(cyclopentadienyl)tris(dimethylamido)hafnium adsorbed on a full inhibitor layer of 1-octanethiol (bound by OctSH + OH* → C8H17S* + H2O; 4.2 per nm²) on OH-terminated amorphous HfO2 (6.7 OH nm⁻²) (at a gas pressure of 10 Pa, in a 1.19 nm² simulation cell) was studied in transition-state theory on optB88-vdW//r2SCAN+rVV10 (remark: not checked against measurements; one patch of a glass that a learned potential made; with estimated vibrations), where its base-10 logarithm of the equilibrium fractional coverage of the intact adsorbate at 250 °C, without reactions equals -6.7. Within transition-state theory on rev-vdW-DF2//r2SCAN+rVV10, (cyclopentadienyl)tris(dimethylamido)zirconium adsorbed on a full inhibitor layer of aniline (bound by aniline → C6H6N* + ½ H2; 4.5 per nm²) on bare TiN(100) (1.78 nm² cell, gas at 10 Pa) (remark: not checked against measurements; its electronic state is in doubt; with estimated vibrations) is found to have a base-10 logarithm of the equilibrium fractional coverage of the intact adsorbate at 250 °C, without reactions of -10.9. Within transition-state theory on r2SCAN+rVV10, tris(methylcyclopentadienyl)yttrium adsorbed on a full inhibitor layer of (dimethylamino)trimethylsilane (bound by SiMe3(NMe2) → SiC5H14N* + ½ H2; 2.0 per nm²), less one molecule per cell, on W (110), bare (at a gas pressure of 10 Pa, in a 1.48 nm² simulation cell) (remark: not checked against measurements; with estimated vibrations) is found to have a base-10 logarithm of the equilibrium fractional coverage of the intact adsorbate at 250 °C, without reactions of 0.0. Within transition-state theory on HSE06-D3(BJ)//r2SCAN+rVV10, GaCl3 adsorbed on a full inhibitor layer of (dimethylamino)trimethylsilane (bound by SiMe3(NMe2) + H* → SiC3H9* + C2H7N; 2.8 per nm²), less one molecule per cell, on OH-terminated amorphous SiO2 (4.1 OH nm⁻²) (at a gas pressure of 10 Pa, in a 1.45 nm² simulation cell) (remark: not checked against measurements; one patch of a glass that a learned potential made; the slab has a lower form; with estimated vibrations) is found to have a base-10 logarithm of the equilibrium fractional coverage of the intact adsorbate at 250 °C, without reactions of -2.7.